First-principles data

In3Ir2 (P-3m1) by MACE-MPA-0 (machine-learned potential) → bulk modulus B0 119 GPa
AsLaP4Sc4 (Imm2) by SevenNet-l3i5 (machine-learned potential) → bulk modulus B0 87 GPa
ScPdAs (F-43m) by vdW-DF-cx → bulk modulus B0 110 GPa
CaMgSn (P6_3mc) by PET-OMAD-S (machine-learned potential) → bulk modulus B0 39 GPa
InTi5 (P4/mmm) by GGA-PBEsol → bulk modulus B0 111 GPa
HgPbSn2Te4 (P2/m) by GGA-PBEsol → bulk modulus B0 47 GPa
Mg2YAs2 (P-3m1) by r²SCAN → bulk modulus B0 71 GPa
LaLuO3 (P3m1) by GGA-PBEsol → bulk modulus B0 135 GPa
Au4Br3ISe4 (P1) by PET-MAD-S 1.6 (machine-learned potential) → bulk modulus B0 15 GPa
GeSn4C (Cm) by GGA-PBEsol → bulk modulus B0 60 GPa
Ge3Te (P4/mmm) by MACE-MPA-0 (machine-learned potential) → bulk modulus B0 54 GPa
Ca2GeO4 (Ama2) by GGA-PBEsol → bulk modulus B0 86 GPa
Au5Ge (C2/m) by PET-OMat-S (machine-learned potential) → bulk modulus B0 115 GPa
Li2S3Si (Cc) by LC-ωPBE → bulk modulus B0 41 GPa
In3TeSeS (P3m1) by GGA-PBEsol → bulk modulus B0 53 GPa
Al4CuTi (Amm2) by SevenNet-l3i5 (machine-learned potential) → bulk modulus B0 99 GPa